DFT results

amorphous SiO2 of low density, reaction Si-O + H2 → Si-H + H-O of one molecule with one Si-O bond, at one 1.61 Å bond picked as typical, with the attacked Si bonded to 4 O, and the leaving O to 2 Si at an angle of 146° to the bond, with the molecule beside it, before it reacts; r2SCAN+rVV10 (remark: the glass is a bond-switching model); Bader charge of the attacked Si: 3.26 e; Bader charge of the leaving O: -1.63 e; Bader charge of the molecule's attacking H: 0.00 e; Bader charge of the transferred H: 0.00 e
amorphous phase of Si4O5N2, reaction Si-N + HBr → Si-Br + H-N of one molecule with one Si-N bond, at one 1.73 Å bond picked as typical, with the attacked Si bonded to 3 O and 1 N, and the leaving N to 3 Si at angles of 111° and 117° to the bond, before the molecule comes; r2SCAN+rVV10 (remark: a learned potential made the glass); Bader charge of the attacked Si: 3.22 e; Bader charge of the leaving N: -2.31 e